a bilayer of ZrSSe (S-Zr-Se from the bottom) on ZrSSe (Se-Zr-S from the bottom) in AcB CbA stacking (stacking written from the bottom layer up, anion sites capitalized) was studied in rev-vdW-DF2 (remark: not checked against measurements; sensitive to the choice of valence shells), where its interlayer separation measured between the facing planes of atoms equals 3.064 angstrom.

H2 adsorbed on Al/Rh-terminated RhAl(110) precovered with 6.9 Cl per nm² (1.01 nm² cell) was studied in rev-vdW-DF2, where its d_min(H–Rh), adsorbate H to surface Rh equals 1.73 angstrom and its d_H–H of the adsorbed species equals 0.90 angstrom.

Within r2SCAN+rVV10//rev-vdW-DF2, the reaction 2 Ni(iPr-dad)2(g) + 3 [Al(CH3)2Cl]2(g) → Ni2Al3(s) + 3/2 AlCl3(g) + 3/2 AlCl(g) + 12 CH3CCH(g) + 8 HCN(g) + 22 H2(g) (iPr-dad: 1,4-diisopropyl-1,4-diazabutadiene) (remark: this method missed its lab check, putting depositions too far uphill) is found to have a ΔE_rxn (electronic) of 52.91 eV, a reaction Gibbs energy at 200 °C with all gaseous species at partial pressures of 1 bar of 19.50 eV, a reaction Gibbs energy at 300 °C with all gaseous species at partial pressures of 1 bar of 13.77 eV and a reaction Gibbs energy at 400 °C with all gaseous species at partial pressures of 1 bar of 8.03 eV.

The reaction Ge-Ge + NH3 → Ge-NH2 + H-Ge of one molecule with one Ge-Ge bond in GeSe (amorphous) (at one 2.6 Å bond picked as typical, with the attacked Ge bonded to 3 Se and 1 Ge, and the leaving Ge to 2 Se and 1 Ge at angles of 94° and 103° to the bond, at the transition state) was studied in r2SCAN+rVV10 (remark: a learned potential made the glass; the attacked bond doesn't fully break), where its imaginary-mode wavenumber with the rest of the host held rigid equals 1064 cm^-1, its distance between the attacked and leaving Ge atoms equals 2.54 angstrom, its distance from the molecule-derived N to the attacked Ge site equals 1.93 angstrom, its internuclear distance r from the transferred H to the N of the attacking molecule equals 1.67 angstrom and its r(leaving Ge···transferred H) equals 1.64 angstrom.

Ir migration by the vacancy mechanism in Os in P63/mmc (on Os's site, paired with a vacancy of Os) was studied in r²SCAN, where its iridium Bader net charge in the minimum-energy state equals -0.34 e, its magnetic moment of Ir in the lowest-energy state equals 0 μB, its relaxation volume in the lowest-energy state equals -4.0 Å^3 and its closest Ir-Os contact in the lowest-energy structure equals 2.67 angstrom.

Within HSE06 ΔSCF on r2SCAN+rVV10 geometries, a surface Hf atom (bonded to 4 O and 2 F, and to F of the adsorbate; 1.1 Å below the adsorbate-free surface's top heavy atom) beside intact adsorbed hexafluoroacetylacetone (enol) on (001) facet of monoclinic-phase HfO2, fluorinated to 7.6 bridging F per nm² (areal coverage of 0.95 per square nanometer) (remark: its lab check passed, but had no case like this; one of several forms of this termination; the surface is metastable, as it has a lower form; at best metastable, as a reacted form is lower; less sure for a transition metal in a compound) is found to have an EB(Hf 4f7/2) − EB(substrate Hf 4f7/2) of 0.83 eV.

the reactant complex of the gas-phase oxidative addition RhCl3 + Cl2 → RhCl5 (singlet) was studied in ωB97X-D3(BJ) (remark: a ground state's spin is unsure), where its entropy with respect to the infinitely separated reactants (298 K, 1 bar) equals -129.7 J/(mol K).

the Zr_Si defect 4.4 Å beneath the Co/Si-terminated (100) surface of CoSi was studied in RPBE on rescaled rev-vdW-DF2 geometries (remark: the same calculation in rev-vdW-DF2 missed its lab check on pure metals; the clean slab may be magnetic), where its ΔE_sub (Zr from Zr(s), Si to Si(s)) equals 1.38 eV.

an antiparallel bilayer of CdI2-type ZnCl2 on GaS with its upper layer shifted 5/6 of the cell's long diagonal from AbbA AcB stacking (stacking written bottom first, anion sites capitalized, strained to a common cell, AbbA BaC stacking sits at 1/3) was studied in r2SCAN+rVV10 (remark: not checked against measurements), where its energy with respect to the AbbA BaC stacking configuration equals 34.40 meV per unit cell, its interlayer separation measured between the facing planes of atoms equals 3.484 angstrom and its electrostatic potential of the top vacuum region relative to the bottom one equals 45.5 mV.

The reaction Ge-O + NH3 → Ge-NH2 + H-O of one molecule with one Ge-O bond in GeO2 (amorphous) (local geometry of one site selected for a low transition state: Ge–O 1.77 Å, Ge–O–Ge 114°, 4 O nearest neighbours at the attacked Ge, 2 Ge at the leaving O) was studied in PBE0-D3(BJ) on r2SCAN+rVV10 geometries (remark: not checked against measurements; a learned potential made the glass), where its encounter complex energy relative to the infinitely separated molecule and glass equals -0.58 eV.

A B interstitial defect (B_i) in Mo2C in No. 60 (B2H6/H2 atmosphere at 1 bar per gas, in the absence of compound formation) was studied in r2SCAN+rVV10 on rescaled r2SCAN geometries (remark: not checked against measurements; beyond the dilute limit, so only a formal value), where its log10 of the equilibrium concentration of dissolved B in atoms per host atom at 400 °C equals 0.5 and its log10 of the equilibrium concentration of dissolved B in atoms per host atom at 800 °C equals 2.2.

Within rev-vdW-DF2 on r2SCAN+rVV10 geometries, the reaction Si-O + H2S → Si-SH + H-O of one molecule with one Si-O bond in organosilicate glass (SiCOH) with CH2 as a quarter of its bridges (modelled as Si32C16O48H32) (at one 1.63 Å bond picked as typical, with the attacked Si bonded to 4 O, and the leaving O to 2 Si at an angle of 144° to the bond) (remark: not checked against measurements; the glass is a bond-switching model) is found to have an encounter complex energy relative to the infinitely separated molecule and glass of -0.49 eV.

Within HSE, Y replacing Ti (Y_Ti) in rutile TiO2 (charge 0, spin 1/2, about C1 symmetry, nucleus: O with 3 Ti at 1.93 to 2.04 Å, 2.73 Å from the atom with the most spin) is found to have a ¹⁷O principal hyperfine coupling constant (smallest in magnitude) of -0.95 MHz, a ¹⁷O A-tensor eigenvalue of intermediate magnitude of -1.27 MHz, a ¹⁷O HFC principal value Aii (greatest in magnitude) of -17.3 MHz and a core-polarization contribution to the ¹⁷O isotropic hyperfine coupling constant of 4.47 MHz.

The Ga-vacancy pair (Ga_Zn–Va_Zn) in wurtzite ZnO in No. 186 (spin state with total moment 2 μB for defect charge +1 and 1 μB for defect charge 0) was studied in r²SCAN (remark: less sure for a partly filled level; one charge would lose its carrier to a band; such values missed their lab check), where its photoluminescence linewidth at 0 K for recombination of a conduction-band electron with the defect in charge state +1 equals 0.29 eV.

Al(Me-amd)Cl2* → Al(Me-amd)Cl* + Cl* on the Al/Ru-terminated RuAl(110) surface (Me-amd: N,N'-dimethylacetamidinate) was studied in harmonic transition-state theory on optB88-vdW//rev-vdW-DF2 (remark: the same calculation in rev-vdW-DF2 missed its lab check on barriers), where its log10 kf(200 °C) in s⁻¹ equals 11.1, its log10 kf(300 °C) in s⁻¹ equals 11.3, its log10 kf(400 °C) in s⁻¹ equals 11.4, its log10(k_rev/s⁻¹) at 300 °C, per site at unit coverages equals 9.8 and its log10 of the reactive sticking coefficient at 300 °C equals 0.0.

Within LAK on r2SCAN geometries, a Ga atom (bonded to 4 O at 1.82 to 1.88 Å) (the higher in coupling of 2 such) in amorphous indium-gallium oxide (1:5 In:Ga) (quenched structure 5, no defects) (remark: such values missed their lab check; a learned potential made the glass) is found to have a quadrupole interaction constant C_Q of the ⁷¹Ga nucleus of 15.4 MHz.